Calculated properties

Calculations on TaMoCo6 (P-6m2) with r²SCAN yield a density of states within about 0.2 eV of the Fermi level of 0.921 states/eV per atom.